Computed values

| Formula | System | Functional | Remark | Segregation energy from interstitial solution in bulk silicon (negative when the solute is bound) [eV] |
|---|---|---|---|---|
| interstitial H at the Σ3 (111)[1-10] symmetric tilt grain boundary in diamond-cubic Si | most stable interstitial site, charge 0, one solute atom per 1.16 nm² | r2SCAN meta-GGA | not checked against measurements | -0.04 |